Calculated properties

Q: What does HSE06 (partly with r²SCAN force constants) + T-matrix and Boltzmann transport give for Ge on P's site in zinc-blende InP [F-43m] (charge -1, no free-carrier scattering) (remark: the same calculation in r2SCAN missed its lab check on dopants that give free carriers; the defect's scattering is probably a little low)?
A: The κL at 300 K with 1 × 10¹⁷ defects/cm³ is 71.6 W/(m·K), the phonon thermal conductivity at 300 K and a defect density of 1 × 10¹⁸ cm⁻³ is 70.7 W/(m·K), the lattice thermal conductivity at 300 K for a defect concentration of 1 × 10¹⁹ cm⁻³ is 63.8 W/(m·K), the lattice thermal conductivity κL (300 K, 1e20 defects/cm³) is 41.3 W/(m·K) and the κ_lat(300 K) at a defect concentration of 1×10²¹ cm⁻³ is 21.0 W/(m·K).

Task: estimate the r²SCAN + T-matrix and Boltzmann transport result for interstitial Al in β-Si3N4 [P63/m] (charge +3, no free-carrier scattering, 1e20 defects/cm³) (remark: this method missed its lab check on dopants that give free carriers; the defect's scattering is probably a little low; this method makes the pure crystal's conductivity far too high).
Answer: lattice thermal conductivity perpendicular to the c axis at 300 K 84.8 W/(m·K) and lattice contribution to the thermal conductivity in the c direction at 300 K 175 W/(m·K)